* Hf2CTe in P6_3/mmc: r²SCAN mean Bader basin volume (Hf) 13.3 Å³, mean Bader basin volume (C) 15.3 Å³, mean Bader basin volume (Te) 28.2 Å³
* Pb2K2S3 in I2_13: r2SCAN+rVV10 mean Bader basin volume (K) 20.2 Å³, mean Bader basin volume (Pb) 32.2 Å³, mean Bader basin volume (S) 34.6 Å³
* InCo4S8 in F-43m: r²SCAN mean Bader basin volume (Co) 9.4 Å³, mean Bader basin volume (In) 18.5 Å³, mean Bader basin volume (S) 21.6 Å³
* GaBa3Sb in C2/m: r2SCAN+rVV10 mean Bader basin volume (Ba) 36.5 Å³, mean Bader basin volume (Ga) 39.3 Å³, mean Bader basin volume (Sb) 55.4 Å³
* FeCr5Ta6 in Immm: r²SCAN mean Bader basin volume (Ta) 15.8 Å³, mean Bader basin volume (Cr) 13.2 Å³, mean Bader basin volume (Fe) 14.9 Å³
* In3IrSc3Si2 in P-62m: r²SCAN mean Bader basin volume (Sc) 12.2 Å³, mean Bader basin volume (Ir) 25.4 Å³, mean Bader basin volume (In) 20.2 Å³, mean Bader basin volume (Si) 26.5 Å³
* NpTeCl9 in P-1: r2SCAN+rVV10 mean Bader basin volume (Np) 17.0 Å³, mean Bader basin volume (Te) 18.8 Å³, mean Bader basin volume (Cl) 31.1 Å³
* cubic antiperovskite Ca3SbN: r²SCAN mean Bader basin volume (Ca) 14.2 Å³, mean Bader basin volume (Sb) 51.4 Å³, mean Bader basin volume (N) 19.9 Å³
* IrRh2La in R-3m: r²SCAN mean Bader basin volume (La) 19.6 Å³, mean Bader basin volume (Rh) 17.3 Å³, mean Bader basin volume (Ir) 18.9 Å³
* GaIn5Sr6 in Cmmm: r²SCAN mean Bader basin volume (Sr) 21.8 Å³, mean Bader basin volume (In) 44.2 Å³, mean Bader basin volume (Ga) 40.5 Å³
* Ta6Mn5Co in Immm: r²SCAN mean Bader basin volume (Ta) 14.5 Å³, mean Bader basin volume (Mn) 13.8 Å³, mean Bader basin volume (Co) 13.7 Å³
* Zr2NiAl3 in R-3m: r²SCAN mean Bader basin volume (Zr) 16.4 Å³, mean Bader basin volume (Ni) 21.0 Å³, mean Bader basin volume (Al) 15.3 Å³
* YMn6As4 in P-6m2: r²SCAN mean Bader basin volume (Y) 15.3 Å³, mean Bader basin volume (Mn) 13.0 Å³, mean Bader basin volume (As) 22.9 Å³
* Sn2Rb2S5 in C2/c: r2SCAN+rVV10 mean Bader basin volume (Rb) 26.9 Å³, mean Bader basin volume (Sn) 16.9 Å³, mean Bader basin volume (S) 32.0 Å³
* Ti2Hf4C3Sb3 in C2/c: r²SCAN mean Bader basin volume (Hf) 13.2 Å³, mean Bader basin volume (Ti) 10.1 Å³, mean Bader basin volume (C) 14.7 Å³, mean Bader basin volume (Sb) 27.2 Å³
* AgPd5Y2 in Pbam: r²SCAN mean Bader basin volume (Y) 13.4 Å³, mean Bader basin volume (Pd) 19.0 Å³, mean Bader basin volume (Ag) 18.1 Å³
* RhCo2Sc5 in I4/mcm: r²SCAN mean Bader basin volume (Sc) 12.6 Å³, mean Bader basin volume (Co) 23.5 Å³, mean Bader basin volume (Rh) 37.3 Å³
* WSrBa2O6 in R-3: r²SCAN mean Bader basin volume (Ba) 23.8 Å³, mean Bader basin volume (Sr) 15.5 Å³, mean Bader basin volume (W) 8.5 Å³, mean Bader basin volume (O) 14.5 Å³
* MoHfO4 in I4_1/amd: r2SCAN+U mean Bader basin volume (Hf) 9.5 Å³, mean Bader basin volume (Mo) 10.4 Å³, mean Bader basin volume (O) 10.7 Å³
* ZnPtNi2 in I-4m2: r²SCAN mean Bader basin volume (Ni) 10.9 Å³, mean Bader basin volume (Pt) 17.8 Å³, mean Bader basin volume (Zn) 10.2 Å³
* Ag6Si2O7 in P2_1: r²SCAN mean Bader basin volume (Ag) 18.2 Å³, mean Bader basin volume (Si) 2.8 Å³, mean Bader basin volume (O) 13.2 Å³
* Ba4AsP2 in I-42d: r2SCAN+rVV10 mean Bader basin volume (Ba) 28.4 Å³, mean Bader basin volume (As) 41.5 Å³, mean Bader basin volume (P) 39.6 Å³
* ZrGa2Sr3O8 in P-3m1: r²SCAN mean Bader basin volume (Sr) 17.3 Å³, mean Bader basin volume (Ga) 8.7 Å³, mean Bader basin volume (Zr) 9.6 Å³, mean Bader basin volume (O) 15.4 Å³
* Ba3MgZn2 in P4/mmm: r²SCAN mean Bader basin volume (Ba) 33.0 Å³, mean Bader basin volume (Mg) 43.8 Å³, mean Bader basin volume (Zn) 37.9 Å³
* PbPdEr in P-62m: r²SCAN mean Bader basin volume (Er) 16.6 Å³, mean Bader basin volume (Pd) 23.4 Å³, mean Bader basin volume (Pb) 26.3 Å³
* SnPt2Sr2 in Immm: r²SCAN mean Bader basin volume (Sr) 19.2 Å³, mean Bader basin volume (Pt) 28.9 Å³, mean Bader basin volume (Sn) 29.2 Å³
* ZnFe2Cr in Cmm2: r²SCAN mean Bader basin volume (Cr) 11.6 Å³, mean Bader basin volume (Fe) 11.8 Å³, mean Bader basin volume (Zn) 12.7 Å³
* MoTaC in P4/nmm: r²SCAN mean Bader basin volume (Ta) 11.7 Å³, mean Bader basin volume (Mo) 15.8 Å³, mean Bader basin volume (C) 11.1 Å³
* Rh4Sc in I4/m: r²SCAN mean Bader basin volume (Sc) 9.3 Å³, mean Bader basin volume (Rh) 16.0 Å³
* InPd4Sc5 in P4/mmm: r²SCAN mean Bader basin volume (Sc) 11.3 Å³, mean Bader basin volume (Pd) 25.3 Å³, mean Bader basin volume (In) 30.0 Å³
* GaPtBiO6 in P-31c: r²SCAN mean Bader basin volume (Bi) 13.9 Å³, mean Bader basin volume (Pt) 12.0 Å³, mean Bader basin volume (Ga) 6.8 Å³, mean Bader basin volume (O) 11.8 Å³
* CoFe2Si in Pmmm: r²SCAN mean Bader basin volume (Fe) 10.4 Å³, mean Bader basin volume (Co) 11.2 Å³, mean Bader basin volume (Si) 11.8 Å³